Computed values

At the r2SCAN level, AlIr₄ (space group I4/m, No. 87) shows a first-neighbor distance r(Ir–Ir) of 2.67 Å and a minimum Ir–Al interatomic distance of 2.68 Å.
According to HSE06, W₂OF₈ (space group P1, No. 1) has a calculated direct band gap of 1.78 eV.
According to r2SCAN, Li2UMo2O10 (space group P-1) has an O 2p PDOS per atom integrated over occupied states of 4.7 and a normalized first moment of the occupied O 2p projected density of states about the VBM of -1.94 eV.
According to r2SCAN+rVV10, C9H11BO4 (space group P-1) has a rigidity modulus of 7.8 GPa, an elastic modulus of 20.1 GPa, a Poisson's ratio σ of 0.28, a density ρ of 1.52 g cm⁻³, a B of 13.9 GPa and a universal anisotropic index of 4.1.
At the r2SCAN level, Au₄Ag₄Pd₃ (space group Amm2, No. 38) shows an unscreened Drude plasma energy of 5.24 eV, a minimum unscreened plasma energy over polarizations of 4.54 eV, a plasmonic figure of merit −ε′/ε″ at 633 nm of 0.41, a solar absorptance of an opaque sample of 35 %, a light transmittance τv of a 10 nm layer of 32 % and a hyperbolic window width of 0.00 eV.
According to r2SCAN, Hf₄C₂S (space group R3̄m, No. 166) has an ε2 at 3 eV excluding the intraband (Drude) term of 9.9 and an ε2 at 5 eV excluding the intraband (Drude) term of 9.1.
At the r2SCAN+U level, Eu2FeSbO6 (space group C2/m) shows a plasma energy ħω_p of 0.49 eV, a Fermi velocity vF (rms) of 0.30 ×10⁵ m/s, an electrical resistivity times electron MFP of 65.3 ×10⁻¹⁶ Ω m², an ωp,min of 0.38 eV, a ħω_p (max) of 0.58 eV and a ρλ product along the best axis of 50.0 ×10⁻¹⁶ Ω m².
According to r2SCAN+rVV10, TlH₃Cl₆ (space group R3m, No. 160) has an electron effective mass me* along the c direction of 0.75 mₑ.
According to r2SCAN, Gd2O2(CO3) (space group Cmcm) has a stiffness matrix element C44 of 89.2 GPa, a stiffness matrix element C55 of 52.0 GPa and a stiffness matrix element C66 of 34.3 GPa.
According to r2SCAN+rVV10, CeTlKBr₆ (space group P4₂nm, No. 102) has a cerium electric field gradient (Vzz) of 2.52 ×10²¹ V/m² and a ηQ(Ce) of 0.98.
At the r2SCAN level, Li₄GeRuO₆ (space group C2, No. 5) shows a germanium electric field gradient (Vzz) of 0.99 ×10²¹ V/m², a ηQ(Ge) of 0.80, a size of the Ge NMR quadrupolar coupling CQ of 4.69 MHz, a Ge NQR frequency ν_NQR (highest line) of 0.739 MHz, a ruthenium electric field gradient (Vzz) of -19.5 ×10²¹ V/m² and a ηQ(Ru) of 0.05.
According to r2SCAN, SrPd2GaAs (space group P4/nmm) has an ε2 at 0.5 eV excluding the intraband (Drude) term of 73, an ε2 at 0.75 eV excluding the intraband (Drude) term of 36, an ε2 at 1 eV excluding the intraband (Drude) term of 23, an ε2 at 1.25 eV excluding the intraband (Drude) term of 19, an ε2 at 1.5 eV excluding the intraband (Drude) term of 12 and an ε2 at 2 eV excluding the intraband (Drude) term of 6.4.